Formula	Space group	Method	Density of states within about 0.2 eV of the Fermi level [states/eV per atom]	Drude plasma energy (mean over directions) [eV]	Resistivity times mean free path, ρλ (mean over directions) [10⁻¹⁶ Ω m²]
TiMoGe4	C2/m	DFT-r2SCAN	0.336	4.713	14.91